Relaxed structures from a DFT study of Zr(C2H5)CpCl2 adsorbed on Al-terminated D023-ZrAl3(110)

They can include metastable forms and reference structures, such as a clean host or a free molecule. Learned potentials proposed many of the starting structures, and made any amorphous part.

A slab (Al110C7Cl2H10Zr31), relaxed in rev-vdW-DF2 with the first 80 atoms held:
160
Lattice="16.5987 0 0 -7.5872 14.7631 0 0 0 27.5" pbc="T T F"
Al 8.299 0 6
Al 15.389 0.738 6
Al 5.881 1.476 6
Al 12.971 2.215 6
Al 3.462 2.953 6
Al 10.552 3.691 6
Al 1.044 4.429 6
Al 8.134 5.167 6
Al -1.375 5.905 6
Al 5.715 6.643 6
Al -3.794 7.382 6
Al 3.296 8.12 6
Al 10.386 8.858 6
Al 0.878 9.596 6
Al 7.968 10.334 6
Al -1.541 11.072 6
Al 5.549 11.81 6
Al -3.959 12.549 6
Al 3.131 13.287 6
Al -6.378 14.025 6
Al 3.546 0.37 7.417
Zr 10.692 1.2 7.417
Zr 1.07 1.753 7.417
Al 8.216 2.583 7.417
Al -1.292 3.323 7.417
Zr 5.854 4.153 7.417
Zr 12.831 4.705 7.417
Al 3.379 5.535 7.417
Al 10.47 6.275 7.417
Zr 1.017 7.105 7.417
Zr 7.994 7.658 7.417
Al -1.458 8.488 7.417
Al 5.633 9.228 7.417
Zr -3.82 10.058 7.417
Zr 3.157 10.611 7.417
Al 10.303 11.441 7.417
Al 0.796 12.181 7.417
Zr 7.942 13.011 7.417
Zr -1.68 13.563 7.417
Al 5.466 14.393 7.417
Al 8.299 0 8.834
Al 15.389 0.738 8.834
Al 5.881 1.476 8.834
Al 12.971 2.215 8.834
Al 3.462 2.953 8.834
Al 10.552 3.691 8.834
Al 1.044 4.429 8.834
Al 8.134 5.167 8.834
Al -1.375 5.905 8.834
Al 5.715 6.643 8.834
Al -3.794 7.382 8.834
Al 3.296 8.12 8.834
Al 10.386 8.858 8.834
Al 0.878 9.596 8.834
Al 7.968 10.334 8.834
Al -1.541 11.072 8.834
Al 5.549 11.81 8.834
Al -3.959 12.549 8.834
Al 3.131 13.287 8.834
Al -6.378 14.025 8.834
Zr 3.488 0.276 10.25
Al 10.634 1.106 10.25
Al 1.127 1.846 10.25
Zr 8.273 2.676 10.25
Zr -1.349 3.229 10.25
Al 5.797 4.059 10.25
Al 12.889 4.799 10.25
Zr 3.436 5.629 10.25
Zr 10.413 6.182 10.25
Al 0.96 7.012 10.25
Al 8.051 7.752 10.25
Zr -1.401 8.582 10.25
Zr 5.576 9.134 10.25
Al -3.877 9.964 10.25
Al 3.214 10.704 10.25
Zr 10.36 11.534 10.25
Zr 0.738 12.087 10.25
Al 7.885 12.917 10.25
Al -1.623 13.657 10.25
Zr 5.523 14.487 10.25
Al 8.296 0 11.578
Al 5.881 1.48 11.582
Al 3.462 2.955 11.582
Al 1.044 4.431 11.584
Al -1.369 5.907 11.582
Al -3.792 7.381 11.577
Al 10.382 8.861 11.565
Al 7.962 10.338 11.58
Al 5.558 11.807 11.587
Al 3.131 13.282 11.57
Al 15.375 0.743 11.703
Al 12.963 2.22 11.678
Al 10.526 3.707 11.72
Al 8.146 5.161 11.722
Al 5.699 6.657 11.726
Al 3.316 8.111 11.726
Al 0.867 9.603 11.721
Al -1.514 11.059 11.719
Al -3.957 12.548 11.692
Al -6.363 14.01 11.714
Zr 10.668 1.189 13.043
Zr 1.076 1.752 13.044
Zr 12.836 4.73 13.04
Zr -3.814 10.034 13.037
Zr -1.669 13.573 13.046
Zr 5.845 4.144 13.053
Zr 1.018 7.093 13.055
Zr 8.007 7.683 13.053
Zr 3.173 10.631 13.051
Zr 7.936 13.01 13.117
Al 3.48 0.265 13.442
Al 8.255 2.664 13.409
Al -1.344 3.235 13.386
Al 3.43 5.615 13.418
Al 10.42 6.197 13.408
Al -1.403 8.56 13.406
Al 5.604 9.176 13.406
Al 10.377 11.534 13.359
Al 0.747 12.101 13.402
Al 5.521 14.525 13.391
Al 8.289 0.002 14.231
Al 5.875 1.476 14.23
Al 3.451 2.938 14.23
Al 1.04 4.411 14.233
Al -1.368 5.902 14.232
Al -3.785 7.379 14.23
Al 10.412 8.85 14.199
Al 8.013 10.333 14.241
Al 5.548 11.844 14.24
Al 3.114 13.293 14.203
Al 12.919 2.262 14.463
Al -3.926 12.514 14.491
Al 15.435 0.763 14.595
Al 10.528 3.705 14.553
Al 8.136 5.172 14.555
Al 5.709 6.663 14.564
Al 3.322 8.123 14.563
Al 0.88 9.602 14.554
Al -1.52 11.056 14.553
Al -6.394 14.027 14.676
H 9.913 11.049 16.115
H 8.577 9.927 16.446
H 4.79 11.111 16.411
Zr 7.694 12.775 16.44
Cl 15.105 0.791 16.832
C 9.049 10.88 16.786
H 4.702 13.798 16.876
C 5.465 11.685 17.05
Cl -6.466 13.726 16.992
C 5.356 13.076 17.363
H 6.725 10.07 17.94
C 6.433 11.116 17.919
H 10.411 9.835 18.145
C 9.605 10.587 18.191
C 6.223 13.337 18.451
H 10.034 11.489 18.652
C 6.895 12.138 18.786
H 8.839 10.189 18.872
H 6.368 14.299 18.931
H 7.644 12.029 19.566

A slab (Al110C7Cl2H10Zr31), relaxed in rev-vdW-DF2 with the first 80 atoms held:
160
Lattice="16.5987 0 0 -7.5872 14.7631 0 0 0 27.5" pbc="T T F"
Al 8.299 0 6
Al 15.389 0.738 6
Al 5.881 1.476 6
Al 12.971 2.215 6
Al 3.462 2.953 6
Al 10.552 3.691 6
Al 1.044 4.429 6
Al 8.134 5.167 6
Al -1.375 5.905 6
Al 5.715 6.643 6
Al -3.794 7.382 6
Al 3.296 8.12 6
Al 10.386 8.858 6
Al 0.878 9.596 6
Al 7.968 10.334 6
Al -1.541 11.072 6
Al 5.549 11.81 6
Al -3.959 12.549 6
Al 3.131 13.287 6
Al -6.378 14.025 6
Al 3.546 0.37 7.417
Zr 10.692 1.2 7.417
Zr 1.07 1.753 7.417
Al 8.216 2.583 7.417
Al -1.292 3.323 7.417
Zr 5.854 4.153 7.417
Zr 12.831 4.705 7.417
Al 3.379 5.535 7.417
Al 10.47 6.275 7.417
Zr 1.017 7.105 7.417
Zr 7.994 7.658 7.417
Al -1.458 8.488 7.417
Al 5.633 9.228 7.417
Zr -3.82 10.058 7.417
Zr 3.157 10.611 7.417
Al 10.303 11.441 7.417
Al 0.796 12.181 7.417
Zr 7.942 13.011 7.417
Zr -1.68 13.563 7.417
Al 5.466 14.393 7.417
Al 8.299 0 8.834
Al 15.389 0.738 8.834
Al 5.881 1.476 8.834
Al 12.971 2.215 8.834
Al 3.462 2.953 8.834
Al 10.552 3.691 8.834
Al 1.044 4.429 8.834
Al 8.134 5.167 8.834
Al -1.375 5.905 8.834
Al 5.715 6.643 8.834
Al -3.794 7.382 8.834
Al 3.296 8.12 8.834
Al 10.386 8.858 8.834
Al 0.878 9.596 8.834
Al 7.968 10.334 8.834
Al -1.541 11.072 8.834
Al 5.549 11.81 8.834
Al -3.959 12.549 8.834
Al 3.131 13.287 8.834
Al -6.378 14.025 8.834
Zr 3.488 0.276 10.25
Al 10.634 1.106 10.25
Al 1.127 1.846 10.25
Zr 8.273 2.676 10.25
Zr -1.349 3.229 10.25
Al 5.797 4.059 10.25
Al 12.889 4.799 10.25
Zr 3.436 5.629 10.25
Zr 10.413 6.182 10.25
Al 0.96 7.012 10.25
Al 8.051 7.752 10.25
Zr -1.401 8.582 10.25
Zr 5.576 9.134 10.25
Al -3.877 9.964 10.25
Al 3.214 10.704 10.25
Zr 10.36 11.534 10.25
Zr 0.738 12.087 10.25
Al 7.885 12.917 10.25
Al -1.623 13.657 10.25
Zr 5.523 14.487 10.25
Al 8.294 0.005 11.557
Al 5.877 1.484 11.612
Al 3.473 2.955 11.591
Al 1.041 4.428 11.556
Al -1.38 5.905 11.578
Al -3.794 7.385 11.581
Al 10.385 8.859 11.583
Al 7.971 10.333 11.585
Al 5.556 11.81 11.581
Al 3.133 13.285 11.574
Al 15.38 0.744 11.721
Al 12.999 2.201 11.718
Al 10.552 3.688 11.691
Al 8.144 5.151 11.705
Al 5.693 6.657 11.726
Al 3.284 8.128 11.677
Al 0.848 9.614 11.719
Al -1.53 11.067 11.72
Al -3.972 12.563 11.725
Al -6.357 14.016 11.726
Zr 10.705 1.17 13.03
Zr 1.088 1.775 13.05
Zr 12.84 4.714 13.046
Zr 0.987 7.097 13.04
Zr 8.001 7.645 13.044
Zr 3.159 10.637 13.031
Zr -1.66 13.589 13.05
Zr 5.844 4.175 13.108
Zr -3.832 10.051 13.054
Zr 7.943 12.994 13.054
Al 8.273 2.646 13.339
Al 3.538 0.334 13.421
Al -1.344 3.24 13.4
Al 3.422 5.67 13.437
Al -1.421 8.573 13.407
Al 5.576 9.133 13.372
Al 10.356 11.522 13.423
Al 0.746 12.097 13.405
Al 5.527 14.463 13.405
Al 10.404 6.167 13.45
Al 3.46 2.988 14.241
Al 1.016 4.442 14.178
Al -1.39 5.91 14.23
Al 12.797 7.381 14.23
Al 10.37 8.843 14.229
Al 7.961 10.311 14.234
Al 5.556 11.805 14.23
Al 3.147 13.279 14.225
Al 0.756 14.74 14.187
Al 5.949 1.479 14.349
Al 10.578 3.642 14.482
Al 3.242 8.179 14.455
Al 15.396 0.742 14.554
Al 12.992 2.194 14.551
Al 8.115 5.104 14.638
Al 0.856 9.612 14.551
Al -1.538 11.081 14.553
Al -3.958 12.578 14.559
Al -6.349 14.033 14.56
Al 5.734 6.681 14.698
Zr 5.471 4.171 16.366
H 2.36 3.011 16.504
Cl 6.38 1.724 16.636
C 5.943 7.012 16.722
H 6.983 7.383 16.666
H 5.109 9.026 16.688
H 2.718 5.689 16.77
Cl 7.984 4.602 16.975
C 3.126 3.5 17.105
H 3.951 7.805 17.239
C 3.271 4.912 17.299
C 5.016 8.097 17.274
H 6.046 6.212 17.482
C 3.977 2.845 18.029
H 4.095 1.771 18.123
H 5.249 8.353 18.323
C 4.182 5.099 18.37
C 4.649 3.829 18.793
H 4.464 6.052 18.806
H 5.383 3.644 19.573

A slab (Al110C7Cl2H10Zr31), relaxed in rev-vdW-DF2 with the first 80 atoms held:
160
Lattice="16.5987 0 0 -7.5872 14.7631 0 0 0 27.5" pbc="T T F"
Al 8.299 0 6
Al 15.389 0.738 6
Al 5.881 1.476 6
Al 12.971 2.215 6
Al 3.462 2.953 6
Al 10.552 3.691 6
Al 1.044 4.429 6
Al 8.134 5.167 6
Al -1.375 5.905 6
Al 5.715 6.643 6
Al -3.794 7.382 6
Al 3.296 8.12 6
Al 10.386 8.858 6
Al 0.878 9.596 6
Al 7.968 10.334 6
Al -1.541 11.072 6
Al 5.549 11.81 6
Al -3.959 12.549 6
Al 3.131 13.287 6
Al -6.378 14.025 6
Al 3.546 0.37 7.417
Zr 10.692 1.2 7.417
Zr 1.07 1.753 7.417
Al 8.216 2.583 7.417
Al -1.292 3.323 7.417
Zr 5.854 4.153 7.417
Zr 12.831 4.705 7.417
Al 3.379 5.535 7.417
Al 10.47 6.275 7.417
Zr 1.017 7.105 7.417
Zr 7.994 7.658 7.417
Al -1.458 8.488 7.417
Al 5.633 9.228 7.417
Zr -3.82 10.058 7.417
Zr 3.157 10.611 7.417
Al 10.303 11.441 7.417
Al 0.796 12.181 7.417
Zr 7.942 13.011 7.417
Zr -1.68 13.563 7.417
Al 5.466 14.393 7.417
Al 8.299 0 8.834
Al 15.389 0.738 8.834
Al 5.881 1.476 8.834
Al 12.971 2.215 8.834
Al 3.462 2.953 8.834
Al 10.552 3.691 8.834
Al 1.044 4.429 8.834
Al 8.134 5.167 8.834
Al -1.375 5.905 8.834
Al 5.715 6.643 8.834
Al -3.794 7.382 8.834
Al 3.296 8.12 8.834
Al 10.386 8.858 8.834
Al 0.878 9.596 8.834
Al 7.968 10.334 8.834
Al -1.541 11.072 8.834
Al 5.549 11.81 8.834
Al -3.959 12.549 8.834
Al 3.131 13.287 8.834
Al -6.378 14.025 8.834
Zr 3.488 0.276 10.25
Al 10.634 1.106 10.25
Al 1.127 1.846 10.25
Zr 8.273 2.676 10.25
Zr -1.349 3.229 10.25
Al 5.797 4.059 10.25
Al 12.889 4.799 10.25
Zr 3.436 5.629 10.25
Zr 10.413 6.182 10.25
Al 0.96 7.012 10.25
Al 8.051 7.752 10.25
Zr -1.401 8.582 10.25
Zr 5.576 9.134 10.25
Al -3.877 9.964 10.25
Al 3.214 10.704 10.25
Zr 10.36 11.534 10.25
Zr 0.738 12.087 10.25
Al 7.885 12.917 10.25
Al -1.623 13.657 10.25
Zr 5.523 14.487 10.25
Al 8.302 0.001 11.582
Al 5.883 1.476 11.582
Al 3.467 2.954 11.581
Al 1.044 4.428 11.578
Al -1.379 5.912 11.563
Al 12.8 7.388 11.618
Al 10.395 8.858 11.575
Al 7.968 10.334 11.554
Al 5.545 11.812 11.579
Al 3.129 13.289 11.581
Al 15.366 0.754 11.717
Al 12.983 2.208 11.719
Al 10.539 3.705 11.723
Al 8.153 5.156 11.723
Al 5.701 6.65 11.719
Al 3.318 8.107 11.719
Al 0.867 9.601 11.707
Al -1.536 11.054 11.706
Al -3.978 12.551 11.709
Al -6.378 14.025 11.698
Zr 1.076 1.771 13.041
Zr 12.847 4.725 13.047
Zr 1.022 7.086 13.042
Zr 8.004 7.673 13.042
Zr 3.167 10.62 13.044
Zr 7.919 13.003 13.043
Zr -1.677 13.558 13.047
Zr 10.683 1.194 13.053
Zr 5.854 4.138 13.052
Zr -3.835 10.063 13.117
Al 3.489 0.273 13.424
Al 8.269 2.666 13.419
Al -1.34 3.237 13.404
Al 3.435 5.609 13.408
Al 10.452 6.23 13.409
Al -1.421 8.534 13.37
Al 5.576 9.142 13.403
Al 10.352 11.563 13.442
Al 0.752 12.098 13.411
Al 5.507 14.477 13.408
Al 5.878 1.465 14.232
Al 3.468 2.948 14.229
Al 1.057 4.424 14.228
Al -1.341 5.88 14.197
Al 10.368 8.888 14.211
Al 7.938 10.338 14.172
Al 5.539 11.813 14.228
Al 3.127 13.287 14.231
Al 0.703 14.757 14.23
Al -3.762 7.38 14.376
Al 0.881 9.585 14.508
Al -1.527 11.044 14.51
Al -6.415 14.061 14.5
Al 15.37 0.751 14.551
Al 12.975 2.222 14.553
Al 10.552 3.717 14.56
Al 8.157 5.173 14.558
Al 5.715 6.648 14.555
Al 3.308 8.109 14.554
Al -3.915 12.551 14.646
H 9.297 8.436 16.521
H 9.271 11.162 16.597
Cl -3.519 7.477 16.68
Zr -4.414 9.951 16.753
H -1.169 9.24 16.968
Cl -3.854 12.505 16.955
H -1.277 11.021 17.107
C 9.857 9.072 17.206
C 9.8 10.496 17.28
C -1.374 10.069 17.667
C 10.653 8.613 18.287
C -2.738 9.938 18.336
H -0.544 10.078 18.399
C 10.544 10.898 18.417
H 10.894 7.576 18.499
H -5.905 11.921 18.748
H -2.78 9.005 18.92
C 11.078 9.738 19.033
H -2.894 10.772 19.04
H -4.902 9.715 19.925

A slab (Al110C7Cl2H10Zr31), relaxed in rev-vdW-DF2 with the first 80 atoms held:
160
Lattice="16.5987 0 0 -7.5872 14.7631 0 0 0 27.5" pbc="T T F"
Al 8.299 0 6
Al 15.389 0.738 6
Al 5.881 1.476 6
Al 12.971 2.215 6
Al 3.462 2.953 6
Al 10.552 3.691 6
Al 1.044 4.429 6
Al 8.134 5.167 6
Al -1.375 5.905 6
Al 5.715 6.643 6
Al -3.794 7.382 6
Al 3.296 8.12 6
Al 10.386 8.858 6
Al 0.878 9.596 6
Al 7.968 10.334 6
Al -1.541 11.072 6
Al 5.549 11.81 6
Al -3.959 12.549 6
Al 3.131 13.287 6
Al -6.378 14.025 6
Al 3.546 0.37 7.417
Zr 10.692 1.2 7.417
Zr 1.07 1.753 7.417
Al 8.216 2.583 7.417
Al -1.292 3.323 7.417
Zr 5.854 4.153 7.417
Zr 12.831 4.705 7.417
Al 3.379 5.535 7.417
Al 10.47 6.275 7.417
Zr 1.017 7.105 7.417
Zr 7.994 7.658 7.417
Al -1.458 8.488 7.417
Al 5.633 9.228 7.417
Zr -3.82 10.058 7.417
Zr 3.157 10.611 7.417
Al 10.303 11.441 7.417
Al 0.796 12.181 7.417
Zr 7.942 13.011 7.417
Zr -1.68 13.563 7.417
Al 5.466 14.393 7.417
Al 8.299 0 8.834
Al 15.389 0.738 8.834
Al 5.881 1.476 8.834
Al 12.971 2.215 8.834
Al 3.462 2.953 8.834
Al 10.552 3.691 8.834
Al 1.044 4.429 8.834
Al 8.134 5.167 8.834
Al -1.375 5.905 8.834
Al 5.715 6.643 8.834
Al -3.794 7.382 8.834
Al 3.296 8.12 8.834
Al 10.386 8.858 8.834
Al 0.878 9.596 8.834
Al 7.968 10.334 8.834
Al -1.541 11.072 8.834
Al 5.549 11.81 8.834
Al -3.959 12.549 8.834
Al 3.131 13.287 8.834
Al -6.378 14.025 8.834
Zr 3.488 0.276 10.25
Al 10.634 1.106 10.25
Al 1.127 1.846 10.25
Zr 8.273 2.676 10.25
Zr -1.349 3.229 10.25
Al 5.797 4.059 10.25
Al 12.889 4.799 10.25
Zr 3.436 5.629 10.25
Zr 10.413 6.182 10.25
Al 0.96 7.012 10.25
Al 8.051 7.752 10.25
Zr -1.401 8.582 10.25
Zr 5.576 9.134 10.25
Al -3.877 9.964 10.25
Al 3.214 10.704 10.25
Zr 10.36 11.534 10.25
Zr 0.738 12.087 10.25
Al 7.885 12.917 10.25
Al -1.623 13.657 10.25
Zr 5.523 14.487 10.25
Al 8.31 0.003 11.591
Al 5.878 1.475 11.557
Al 3.457 2.953 11.578
Al 1.043 4.432 11.581
Al -1.376 5.907 11.583
Al -3.791 7.38 11.585
Al 10.393 8.858 11.581
Al 7.97 10.332 11.574
Al 5.544 11.816 11.558
Al 3.126 13.294 11.612
Al 15.389 0.735 11.691
Al 12.981 2.198 11.705
Al 10.53 3.704 11.725
Al 8.121 5.176 11.677
Al 5.685 6.661 11.719
Al 3.308 8.114 11.72
Al 0.866 9.611 11.725
Al -1.52 11.063 11.726
Al -3.969 12.555 11.721
Al -6.35 14.011 11.718
Zr 1.079 1.761 13.047
Zr 5.824 4.144 13.04
Zr 12.838 4.692 13.044
Zr 7.996 7.684 13.031
Zr 3.177 10.636 13.05
Zr 7.955 12.981 13.03
Zr -1.662 13.585 13.05
Zr 10.681 1.223 13.108
Zr 1.006 7.098 13.054
Zr -3.818 10.041 13.054
Al 5.522 14.456 13.339
Al 3.493 0.287 13.4
Al 8.259 2.717 13.436
Al 3.416 5.619 13.407
Al 10.413 6.18 13.371
Al -1.406 8.569 13.423
Al 5.583 9.144 13.405
Al 10.364 11.51 13.405
Al 0.788 12.145 13.42
Al -1.358 3.214 13.452
Al 8.297 0.035 14.242
Al 5.853 1.488 14.18
Al 3.447 2.957 14.23
Al 1.036 4.428 14.23
Al -1.392 5.89 14.229
Al 12.798 7.358 14.234
Al 10.393 8.852 14.23
Al 7.984 10.326 14.225
Al 5.593 11.787 14.187
Al 3.199 13.29 14.35
Al 15.415 0.689 14.482
Al 8.079 5.225 14.454
Al 12.951 2.149 14.639
Al 5.693 6.659 14.551
Al 3.3 8.128 14.552
Al 0.88 9.625 14.559
Al -1.512 11.08 14.56
Al -3.953 12.552 14.554
Al -6.356 14.005 14.551
Al 10.571 3.729 14.697
Zr 10.302 1.226 16.367
H -0.351 14.729 16.526
Cl 3.619 13.537 16.636
H 7.493 2.667 16.697
C 10.788 4.063 16.72
H 11.832 4.421 16.663
H 9.985 6.09 16.665
Cl 12.815 1.648 16.977
C 7.978 0.505 17.114
H 8.805 4.892 17.22
C 8.068 1.93 17.258
C 9.874 5.168 17.259
H 10.878 3.27 17.488
C 1.256 14.682 18.071
H 1.411 13.617 18.21
C 8.962 2.19 18.326
H 10.105 5.428 18.307
H 9.204 3.169 18.727
C 9.473 0.955 18.8
H 10.205 0.828 19.596

A slab (Al110C7Cl2H10Zr31), relaxed in rev-vdW-DF2 with the first 80 atoms held:
160
Lattice="16.5987 0 0 -7.5872 14.7631 0 0 0 27.5" pbc="T T F"
Al 8.299 0 6
Al 15.389 0.738 6
Al 5.881 1.476 6
Al 12.971 2.215 6
Al 3.462 2.953 6
Al 10.552 3.691 6
Al 1.044 4.429 6
Al 8.134 5.167 6
Al -1.375 5.905 6
Al 5.715 6.643 6
Al -3.794 7.382 6
Al 3.296 8.12 6
Al 10.386 8.858 6
Al 0.878 9.596 6
Al 7.968 10.334 6
Al -1.541 11.072 6
Al 5.549 11.81 6
Al -3.959 12.549 6
Al 3.131 13.287 6
Al -6.378 14.025 6
Al 3.546 0.37 7.417
Zr 10.692 1.2 7.417
Zr 1.07 1.753 7.417
Al 8.216 2.583 7.417
Al -1.292 3.323 7.417
Zr 5.854 4.153 7.417
Zr 12.831 4.705 7.417
Al 3.379 5.535 7.417
Al 10.47 6.275 7.417
Zr 1.017 7.105 7.417
Zr 7.994 7.658 7.417
Al -1.458 8.488 7.417
Al 5.633 9.228 7.417
Zr -3.82 10.058 7.417
Zr 3.157 10.611 7.417
Al 10.303 11.441 7.417
Al 0.796 12.181 7.417
Zr 7.942 13.011 7.417
Zr -1.68 13.563 7.417
Al 5.466 14.393 7.417
Al 8.299 0 8.834
Al 15.389 0.738 8.834
Al 5.881 1.476 8.834
Al 12.971 2.215 8.834
Al 3.462 2.953 8.834
Al 10.552 3.691 8.834
Al 1.044 4.429 8.834
Al 8.134 5.167 8.834
Al -1.375 5.905 8.834
Al 5.715 6.643 8.834
Al -3.794 7.382 8.834
Al 3.296 8.12 8.834
Al 10.386 8.858 8.834
Al 0.878 9.596 8.834
Al 7.968 10.334 8.834
Al -1.541 11.072 8.834
Al 5.549 11.81 8.834
Al -3.959 12.549 8.834
Al 3.131 13.287 8.834
Al -6.378 14.025 8.834
Zr 3.488 0.276 10.25
Al 10.634 1.106 10.25
Al 1.127 1.846 10.25
Zr 8.273 2.676 10.25
Zr -1.349 3.229 10.25
Al 5.797 4.059 10.25
Al 12.889 4.799 10.25
Zr 3.436 5.629 10.25
Zr 10.413 6.182 10.25
Al 0.96 7.012 10.25
Al 8.051 7.752 10.25
Zr -1.401 8.582 10.25
Zr 5.576 9.134 10.25
Al -3.877 9.964 10.25
Al 3.214 10.704 10.25
Zr 10.36 11.534 10.25
Zr 0.738 12.087 10.25
Al 7.885 12.917 10.25
Al -1.623 13.657 10.25
Zr 5.523 14.487 10.25
Al 10.379 8.864 11.537
Al 8.292 -0.001 11.578
Al 5.878 1.479 11.58
Al 3.459 2.955 11.583
Al 1.045 4.429 11.585
Al -1.368 5.905 11.581
Al -3.793 7.379 11.575
Al 5.559 11.817 11.589
Al 3.128 13.284 11.56
Al 15.378 0.744 11.696
Al 12.961 2.22 11.677
Al 10.525 3.707 11.719
Al 8.146 5.163 11.722
Al 5.706 6.661 11.728
Al 3.321 8.111 11.727
Al 0.868 9.602 11.721
Al 7.968 10.345 11.664
Al -1.512 11.059 11.718
Al -3.96 12.547 11.691
Al -6.364 14.008 11.713
Zr 10.661 1.191 13.04
Zr 12.838 4.726 13.038
Zr -3.805 10.029 13.027
Zr 3.173 10.63 13.047
Zr -1.677 13.571 13.048
Zr 1.07 1.739 13.061
Zr 5.842 4.144 13.052
Zr 1.022 7.091 13.053
Zr 8.018 7.689 13.057
Zr 7.922 13.018 13.078
Al 10.35 11.503 13.314
Al 8.252 2.666 13.409
Al -1.345 3.23 13.398
Al 3.433 5.618 13.422
Al 10.42 6.182 13.407
Al -1.395 8.558 13.405
Al 5.636 9.197 13.44
Al 0.742 12.099 13.399
Al 5.506 14.523 13.376
Al 3.469 0.253 13.471
Al 10.442 8.825 14.14
Al 8.282 0.003 14.23
Al 5.871 1.474 14.228
Al 3.449 2.937 14.23
Al 1.043 4.41 14.234
Al -1.363 5.898 14.231
Al -3.769 7.372 14.225
Al 5.53 11.838 14.238
Al 3.098 13.3 14.187
Al 12.917 2.257 14.46
Al 8.057 10.375 14.498
Al -3.943 12.493 14.485
Al 15.417 0.739 14.573
Al 10.528 3.7 14.553
Al 8.132 5.176 14.553
Al 5.717 6.671 14.563
Al 3.327 8.128 14.562
Al 0.883 9.602 14.554
Al -1.519 11.052 14.552
Al -6.43 13.957 14.671
H 9.81 10.542 16.28
H 4.364 11.529 16.434
Zr 7.487 12.729 16.37
C 8.737 10.424 16.521
Cl 15.058 0.669 16.82
H 9.192 8.302 16.767
H 7.488 8.641 16.987
Cl -6.612 13.41 16.968
C 5.158 11.906 17.078
C 8.494 9.047 17.177
H 4.759 14.112 17.166
H 8.642 11.167 17.353
C 5.315 13.248 17.526
H 6.187 10.026 17.68
C 6.077 11.099 17.794
H 8.651 9.078 18.268
C 6.3 13.251 18.552
C 6.778 11.929 18.709
H 6.647 14.12 19.102
H 7.544 11.608 19.412
